First-principles data

Compound, System, Functional, Remark, Result
the reaction MoO* → Mo* + O* on Si-terminated Mo3Si(110), -, rev-vdW-DF2, this method missed its lab check; the saddle has no imaginary mode on a rigid slab, energy barrier for the surface reaction from the adsorbed initial state 0.93 eV
Al(CH3)ClI(ads) → Al(CH3)I(ads) + Cl(ads) on Al-terminated Al3Ti(110), -, rev-vdW-DF2, this method missed its lab check, "energy barrier for the surface reaction from the adsorbed initial state 0.21 eV; apparent activation barrier, referenced to the gas-phase reactant -1.68 eV"
surface reaction CH3N(C)CH2CCH2_ads → CH3N(C)CH2CCH_ads + H_ads on single-crystal Ni(111), -, r2SCAN+rVV10//rev-vdW-DF2, the same calculation in rev-vdW-DF2 missed its lab check, energy barrier for the surface reaction from the adsorbed initial state 0.20 eV
CH2CH(ads) → C2H2(ads) + H(ads) on Al-terminated Al3Ta(110), -, RPBE//rev-vdW-DF2, -, energy barrier for the surface reaction from the adsorbed initial state 1.24 eV
decomposition of adsorbed SiHCH3 to adsorbed SiCH3 and adsorbed H on silicon-terminated TiSi(210) (indexed with b < c < a), -, r2SCAN+rVV10//rev-vdW-DF2, the same calculation in rev-vdW-DF2 missed its lab check, energy barrier for the surface reaction from the adsorbed initial state 0.66 eV
reaction Mo(N(CH3)2)4(NH3)* → Mo(HN(CH3)2)(N(CH3)2)3(NH2)* on Mo/N-terminated β-Mo2N(001), -, rev-vdW-DF2, "this method missed its lab check; only an estimate, as no saddle converged", energy barrier for the surface reaction from the adsorbed initial state 0.19 eV
surface reaction CH3CH2CH2CH2_ads → CH3CH2CHCH2_ads + H_ads on single-crystal Rh(111), -, RPBE//rev-vdW-DF2, -, energy barrier for the surface reaction from the adsorbed initial state 0.50 eV
H2O* → OH* + H* on the Si-terminated tetragonal WSi2(112) surface, -, rev-vdW-DF2, this method missed its lab check, "energy barrier for the surface reaction from the adsorbed initial state 0.38 eV; apparent activation barrier, referenced to the gas-phase reactant -0.06 eV"
decomposition of surface-bound BH2OC(CH3)(CHC(CH3)(O)) to adsorbed acetylacetonate and adsorbed BH2 on ruthenium (0001), acac: acetylacetonate, RPBE//rev-vdW-DF2, -, "energy barrier for the surface reaction from the adsorbed initial state 1.01 eV; apparent activation barrier, referenced to the gas-phase reactant 0.46 eV"
surface reaction CH3C(O)O_ads → CH3CO_ads + O_ads on single-crystal Ir(211), -, r2SCAN+rVV10//rev-vdW-DF2, the same calculation in rev-vdW-DF2 missed its lab check, energy barrier for the surface reaction from the adsorbed initial state 1.31 eV
the reaction CHC* → CH* + C* on Al/Ni-terminated NiAl(110), -, optB88-vdW//rev-vdW-DF2, the same calculation in rev-vdW-DF2 missed its lab check; the saddle has no imaginary mode on a rigid slab, energy barrier for the surface reaction from the adsorbed initial state 1.44 eV
SiHF(a) → SiH(a) + F(a) on Si-terminated C54-TiSi2(111) with 17.6 atoms/nm² of predeposited Si, slab cell with a surface area of 1.36 nm², rev-vdW-DF2, this method missed its lab check on clean surfaces' barriers; the surface itself rearranges; the layer rearranges into a lower form than its reference; the layer has a lower arrangement that the search missed; the search may have missed a lower arrangement of the layer, energy barrier for the surface reaction from the adsorbed initial state 1.26 eV
scission of CH2C(CH2)NH* into CH2C(CH2)N* and H* on the (100) face of the δ phase of Ni2Si terminated by Ni (axes b < a < c), -, rev-vdW-DF2, this method missed its lab check, energy barrier for the surface reaction from the adsorbed initial state 1.07 eV
the reaction SiClCH3* → SiCH3* + Cl* on Si-terminated tetragonal MoSi2(112), -, rev-vdW-DF2, this method missed its lab check, energy barrier for the surface reaction from the adsorbed initial state 0.30 eV
loss of a C atom from CHC* to give CH* + C* on an Al-terminated θ-CuAl2(001) slab, -, r2SCAN+rVV10//rev-vdW-DF2, the same calculation in rev-vdW-DF2 missed its lab check; the surface itself rearranges, energy barrier for the surface reaction from the adsorbed initial state 0.90 eV
the reaction CH3N(C)CHCN(CH)CH3* → CH3N(C)CHCN(C)CH3* + H* on Co(0001), -, RPBE//rev-vdW-DF2, -, energy barrier for the surface reaction from the adsorbed initial state 0.30 eV